DFT results

alpha-cristobalite SiO2 (101) surface carrying 4.9 × 10¹⁴ single silanols/cm², band of the Si-O stretch of OH bonded to Si (mixed with the bend of OH bonded to Si; motion of the slab's own bonds; 9 modes per cell) at the reacting site before the step O-H* + Hf(OMe)4 → O-Hf(OMe)3* + MeOH, 1.6 nm² cell
functional: rev-vdW-DF2
avg. bond length (stretching bonds): 1.645 Å